DFT results

K2Pt(H2O2)(CN)4 (C2/c)
functional: HSE06
calculated lowest direct bandgap: 2.44 eV
bandgap calculated with spin–orbit coupling (SOC): 2.29 eV
calculated minimum direct band gap with spin-orbit coupling: 2.29 eV

InNaFr2Br6 (#225)
functional: HSE06
calculated lowest direct bandgap: 3.08 eV
bandgap calculated with spin–orbit coupling (SOC): 2.96 eV
calculated minimum direct band gap with spin-orbit coupling: 2.96 eV

FrRb2Au3P2 (R-3m)
functional: HSE06
calculated lowest direct bandgap: 1.77 eV
bandgap calculated with spin–orbit coupling (SOC): 1.68 eV
calculated minimum direct band gap with spin-orbit coupling: 1.75 eV

C2H8Cl2CoN4S2 (Cc)
functional: HSE06
calculated lowest direct bandgap: 3.79 eV

Cs2TlSc3F12 (R-3m)
functional: HSE06
calculated lowest direct bandgap: 6.57 eV
bandgap calculated with spin–orbit coupling (SOC): 6.27 eV
calculated minimum direct band gap with spin-orbit coupling: 6.28 eV

PrLa2K3S6 (#12)
functional: r2SCAN+rVV10
remark: 4f levels left out
calculated lowest direct bandgap: 2.91 eV

FrSbO5H4 (#2)
functional: HSE06
calculated lowest direct bandgap: 5.33 eV
bandgap calculated with spin–orbit coupling (SOC): 5.19 eV
calculated minimum direct band gap with spin-orbit coupling: 5.30 eV

C18H14N2 (#7)
functional: HSE06
calculated lowest direct bandgap: 3.92 eV
bandgap calculated with spin–orbit coupling (SOC): 3.80 eV

CsH2I (#59)
functional: HSE06
calculated lowest direct bandgap: 5.40 eV
bandgap calculated with spin–orbit coupling (SOC): 5.10 eV
calculated minimum direct band gap with spin-orbit coupling: 5.10 eV

chalcopyrite NaPN2
functional: HSE06
calculated lowest direct bandgap: 6.33 eV
bandgap calculated with spin–orbit coupling (SOC): 6.16 eV

BiRbTe2 (#166)
functional: r2SCAN+rVV10
calculated lowest direct bandgap: 1.62 eV
bandgap calculated with spin–orbit coupling (SOC): 0.68 eV

C8H18I4Si2 (#2)
functional: HSE06
calculated lowest direct bandgap: 3.86 eV
bandgap calculated with spin–orbit coupling (SOC): 3.76 eV
calculated minimum direct band gap with spin-orbit coupling: 3.76 eV

C7H8O5 (#15)
functional: HSE06
calculated lowest direct bandgap: 5.38 eV
bandgap calculated with spin–orbit coupling (SOC): 5.38 eV

ZnLi2Ge (#216)
functional: HSE06
calculated lowest direct bandgap: 1.31 eV
bandgap calculated with spin–orbit coupling (SOC): 0.29 eV

Ta2BaSe6 (#162)
functional: HSE06
calculated lowest direct bandgap: 1.71 eV
bandgap calculated with spin–orbit coupling (SOC): 1.61 eV
calculated minimum direct band gap with spin-orbit coupling: 1.66 eV

V4Mg2O9 (#15)
functional: HSE06
calculated lowest direct bandgap: 1.09 eV